First-principles data

Q: What does r2SCAN on HSE06 geometries give for a Rh_Al center in alpha-Al₂O₃ [R3̄c] (charge +1, spin 1/2, about C1 symmetry, nucleus: Al with 6 O at 1.82 to 2.05 Å, 2.7 Å from the atom with the most spin) (remark: the isotropic part lacks core polarization)?
A: The a_iso(²⁷Al) is 7.06 MHz and the ²⁷Al dipolar hyperfine coupling b (A∥ = a_iso + 2b) is 1.33 MHz.

Q: What does DD-PBE0 on HSE06 geometries give for v_N–Ge_Al in wurtzite AlN (charge +1, spin 1/2, about Cs symmetry, nucleus: Al with 3 N at 1.86 to 1.87 Å, 3.14 Å from the atom with the most spin) (remark: the isotropic part lacks core polarization)?
A: The a_iso(²⁷Al) is 69.8 MHz and the ²⁷Al dipolar hyperfine coupling b (A∥ = a_iso + 2b) is 8.69 MHz.